## AlB2 (aluminium diboride) [P6/mmm]
isotropic Eliashberg theory in r2SCAN results
isotropic Eliashberg T_c: 2.7 K

## Li2MgSe2 [R3m]
r2SCAN+rVV10 results
shear modulus G: 16 GPa
Young's modulus of elasticity: 41.7 GPa

## PdBr2 [Pnnm], temperature: 600, bands: hse06, doping: 19
r2SCAN's bands fitted to HSE06's (with spin-orbit coupling) results
band gap E_g used in the calculation (HSE06 including spin–orbit interaction, overlap counted as negative): 2.00 eV

## CuAlTe2 [P-4m2]
r2SCAN+rVV10 results
ρ: 5.31 g/cm³
formation energy with respect to competing phases: 7 meV atom⁻¹
cohesive energy E_c: 3.60 eV/atom
measured: CuAlTe2 (chalcopyrite, I-42d): density = 5.5 g/cm³

## MgSi4C4 [P-3m1]
r2SCAN+rVV10 results
average volume per atom: 10.8 Å³ per atom

## Bi2In2Te5 [P-3m1]
rev-vdW-DF2 results
calculated bandgap: 0.11 eV

## BaNi3P7 [R3m], (11-23) facet
DFT-r2SCAN results
remark: perhaps lowered by a distortion
specific surface energy: 0.32 J m-2

## K3BiTe3 [P213]
DFT-r2SCAN results
ρ: 4.14 g/cm³
formation energy with respect to competing phases: -18 meV atom⁻¹
cohesive energy E_c: 2.63 eV/atom